DFT results

| Crystal | Symmetry | Method | Result |
|---|---|---|---|
| orthorhombic Ba4PAt3 | Cmmm | r²SCAN+rVV10 | V/N 43.0 A^3/atom |
| monoclinic Ni8LaP2 | C2/m | r2SCAN meta-GGA | DOS at the Fermi level 0.59 per eV per atom |
| triclinic AgMgS2O8 | P-1 | r2SCAN meta-GGA | energy above the convex hull 65 meV atom⁻¹; cohesion energy 4.28 eV per atom; density 3.68 g/cc |
| tetragonal HgCuK2F6 | I4/m | r²SCAN+U | number of 3p electrons per potassium atom in filled states 6.0; K 3p-band center vs. VBM (occupied states) -11.39 eV; number of 3d electrons per copper atom in filled states 9.1; Cu 3d-band center vs. VBM (occupied states) -3.07 eV; number of 5d electrons per mercury atom in filled states 9.9; Hg 5d-band center vs. VBM (occupied states) -4.64 eV |